First-principles data

| compound | symmetry | theory | softest optical mode frequency at q = 0 (negative if unstable) [cm⁻¹] |
|---|---|---|---|
| ZnCu2GeTeSe3 | Cm | DFT-PBEsol | 56.48 |